DFT results

RPA+ on r2SCAN's orbitals predicts that Ta migration by the interstitial mechanism in HfO2 (monoclinic, charge +2, unpaired electrons: 1) (remark: this method missed its lab check) has a barrier height for migration in the [1 0 1] direction of 2.74 eV. r2SCAN predicts that a neutral vacancy on the Si sublattice (VSi) in Si2CN4 (space group Aea2, orthorhombic) (Si-rich) has a formation energy E_f of 9.63 eV. r2SCAN gives the vacancy-Hf pair (VGe–HfGe) in alpha-quartz GeO2 (space group P3_121, trigonal) (remark: the host may rearrange around Hf_Ge–v_Ge(+1)) a (+/0) CTL above the VBM of -0.41 eV. r2SCAN gives the (11-26) surface of MgTi2(PO4)3 (space group R-3c) (ending in O over O and 4 O) a specific surface energy of 0.81 J/m^2.